We ran LAK on Ge1 Nb1 Ru3 Si2 Ta2 (Amm2, orthorhombic) (remark: doubtful: it includes the strain energy of another functional's geometry) and found that its energy of mixing from Ta3Ru3GeSi2 and Nb3Ru3GeSi2 in the P-62m structure is -0.353 meV/atom.